Simulation summary

Calculations on S at the Σ7 (21-30)[0001] symmetric tilt grain boundary in hcp Ru (one solute atom per 0.61 nm²) with PBEsol (remark: the same calculation in r2SCAN missed its lab check) yield an impurity segregation energy from substitutional solution in bulk ruthenium, energetically most favourable site (negative if bound) of -2.41 eV.
Calculations on zirconium at the coincidence interface joining Ru(0001) to β-Si3N4(0001) (solute on an Ru site, 0.4 Å from the interface, 1.58 nm²/solute, 25:3 matched surface cells, rotated 30°, Si3N4 strained by 2.6%/2.6%) with r²SCAN (remark: not checked against measurements; an idealized interface, with no sites tried inside the Si3N4) yield a ΔE_seg (bulk Ru substitutional reference, negative = exothermic segregation) of -1.77 eV.
Calculations on Mo at the Ru/TiN coincidence phase boundary, (0001) plane of Ru against the N-terminated (111) plane of TiN (one solute per 1.01 nm² of interface, lattice-matched at 16:13 surface cells with a 13.9° twist, mismatch strain of 0.3% and 0.3% taken up by TiN) with PBEsol (remark: not checked against measurements; an idealized interface, with no sites tried inside the TiN) yield an impurity segregation energy from substitutional solution in bulk ruthenium, energetically most favourable site (negative if bound) of -1.15 eV.